Computed values

Ru in P63/mmc, triangular Ru island of 6 atoms on the (0001) surface, one monolayer in height, in registry with no stacking fault, not reconstructed, 6×6 periodic cell, perimeter of type B steps (triangular microfacets) / DFT-PBEsol / lowering of its energy by relaxation 1.29 eV / mean bond length within the island 2.56 Å / mean height above the clean terrace 1.98 Å